Computed values

HSE06 hybrid DFT predicts that a sulfur substitutional on tellurium (STe) (site 1 of 3) in rhombohedral Pt2Te3 in R-3m (4.17% S substitution) has a density of states within about 0.4 eV of the Fermi level of 0.234 states/eV per atom.
r2SCAN+SOC predicts that a neutral zinc vacancy (VZn) (site 3 of 4) in trigonal Ta3MoZn8 in P3m1 (supercell of 36 atoms) has a density of states within about 0.4 eV of the Fermi level of 0.437 states/eV per atom.
HSE03 gives tetragonal Ti2IrGe2 in P4/mnc a density of states within about 0.4 eV of the Fermi level of 0.530 states/eV per atom.
SOGGA gives I substituting for Te in Y5Ni2Te in Fmmm (1 in 4) a density of states within about 0.4 eV of the Fermi level of 1.017 states/eV per atom.
HSE06 hybrid DFT predicts that MgZrPd in P31m (remark: doubtful: the average over energy may be far from the value at the Fermi level itself, and can even change the other way) has a density of states within about 0.4 eV of the Fermi level of 0.664 states/eV per atom.
r2SCAN+SOC predicts that a neutral gold vacancy (VAu) (10-fold site) in monoclinic CaPd4Au8 in C2/m (supercell of 26 atoms) has a density of states within about 0.4 eV of the Fermi level of 0.391 states/eV per atom.
GAM predicts that Ru substituting for Ti in C54 TiSi2 in Fddd (1 in 12) has a density of states within about 0.4 eV of the Fermi level of 0.316 states/eV per atom.
OFR2 predicts that a bismuth substitutional on selenium (BiSe) in trigonal Nb2Pt3S8Se2 in P-3m1 (substitution level 1/6) has a density of states within about 0.4 eV of the Fermi level of 0.350 states/eV per atom.
r2SCAN meta-GGA predicts that a neutral gold vacancy (VAu) in hexagonal Au2InGa2 in P6_3/mmc (supercell of 30 atoms) has a density of states within about 0.4 eV of the Fermi level of 0.353 states/eV per atom.
SCAN+rVV10 gives neutral scandium on the titanium site (ScTi) (site 1 of 2) in orthorhombic ScTi3 in Pmmn (supercell of 32 atoms) a density of states within about 0.4 eV of the Fermi level of 1.161 states/eV per atom.
PBEsol+D3(BJ) gives a neutral aluminum vacancy (VAl) (site 3 of 4) in trigonal CaMg3Al8 in P3m1 (supercell of 36 atoms) a density of states within about 0.4 eV of the Fermi level of 0.443 states/eV per atom.
r2SCAN meta-GGA gives monoclinic In10N2AsP3Sb4 in Pm a density of states within about 0.4 eV of the Fermi level of 0.102 states/eV per atom.
DFT (PBEsol) predicts that W substituting for Ir in A15 V3Ir in Pm-3n (1 in 8) has a density of states within about 0.4 eV of the Fermi level of 0.789 states/eV per atom.
r2SCAN meta-GGA predicts that a tantalum substitutional on scandium (TaSc) in tetragonal Sc2WRh9 in P4/mmm (substitution level 1/8) has a density of states within about 0.4 eV of the Fermi level of 0.790 states/eV per atom.
optB88-vdW gives a neutral zinc vacancy (VZn) (site 2 of 2) in rhombohedral MgRh4Zn3 in R-3m (supercell of 32 atoms) a density of states within about 0.4 eV of the Fermi level of 0.916 states/eV per atom.
DFT (PBEsol) gives a neutral titanium vacancy (VTi) (site 2 of 2) in hexagonal Ti4GaAlN2 in P-6m2 (supercell of 32 atoms) a density of states within about 0.4 eV of the Fermi level of 0.412 states/eV per atom.